DFT results

compound, symmetry, case, theory, D(E) averaged from about 0.4 eV below to about 0.4 eV above E_F [states/eV per atom]
Zn3GeSb4, I-42m, -, r2SCAN meta-GGA, 0.455
La8As3Se5, R-3m, "V_Se⁰ center (site 1 of 3), 32 atoms per supercell", DFT-LDA, 0.467